We ran r2SCAN+SOC on a (11-20)-oriented surface of BaCuBi in P-6m2 (film thickness 11.6 Å) and found that its electron affinity is 3.08 eV.

When Ir2Cu3 in R-3m is calculated with LDA, the density of states within about 0.2 eV of the Fermi level is 0.642 states/eV per atom.

When a (100) surface slab of FeIr2Pt (approx. thickness 8 Å, Mn instead of the outermost Fe) is calculated with r2SCAN, the density of states within about 0.2 eV of the Fermi level is 0.819 states/eV per atom, the spin polarisation near the Fermi level is -5.27 % and the largest spin moment on one atom is 3.980 μB.

When the (110) surface of MgLaAgIn in F-43m (7.7 Å film) is calculated with HSE03+SOC, the density of states within about 0.2 eV of the Fermi level is 0.434 states/eV per atom.

We ran r2SCAN on Si substituting for Cu in L12 AuCu3 in Pm-3m (1 in 24) and found that its substitution energy is 0.22 eV.

When RhAl4Ge in I41/amd is calculated with LDA, the density of states within about 0.4 eV of the Fermi level is 0.271 states/eV per atom.

When Y2ScTe2 in P4/mbm is calculated with HSE06 (remark: doubtful: it includes the strain energy of another functional's geometry), the formation energy is -1.14 eV/atom.

We ran PET-OMat-S (machine-learned potential) on a neutral silicon antisite on the palladium site (5-fold site) in Sc2IrPd3Si4 in P-4m2 (pure-element reservoirs, 40-atom supercell) and found that its formation energy is 1.61 eV.

We ran PBEsol+D3 on H3SeBr in R3m (remark: doubtful: it relaxed to a cell whose proportions differ from the given one's by over 8%) and found that its volume is 14.8 Å³/atom.

When the (101) surface of Nb4CrSi3 in I4/mcm (8.8 Å film) is calculated with r2SCAN, the work function is 4.15 eV.

When a (110) surface slab of YAuAgIn (approx. thickness 10 Å, Cd instead of the outermost Ag) is calculated with r2SCAN, the density of states within about 0.2 eV of the Fermi level is 0.486 states/eV per atom.

We ran HSE06 on a neutral missing potassium atom (4-fold site) in K6Fe2O5 in Cm (supercell size: 26 atoms) and found that its calculated widest gap near the Fermi level is 1.570 eV, its calculated gap between filled and empty levels is 1.570 eV, its net spin moment of the cell is 1 μB and its largest spin moment on one atom is 3.436 μB.

When a (10-10)-oriented surface of MgHfSn2 in R-3m (film thickness 5.7 Å) is calculated with MS-PBEl, the work function is 3.74 eV.

When the (010) surface of LiPoO2Br in P21/m (4.1 Å film) is calculated with BEEF-vdW (remark: doubtful: it includes the strain energy of another functional's geometry), the surface energy is 0.34 J/m2.

When nickel substituting for copper in Sr2CuO2At in R-3m (1 of 4 replaced) is calculated with r2SCAN, the lattice constant a is 4.138 Å, the lattice constant c is 29.90 Å, the mean distance from the doped site to its 2 nearest neighbours is 1.761 Å and the change in volume per atom is -0.055 %.

We ran r2SCAN+SOC on a (001)-oriented surface of Ta2NbMo8 in C2/m (film thickness 20.5 Å) and found that its density of states within about 0.2 eV of the Fermi level is 0.600 states/eV per atom.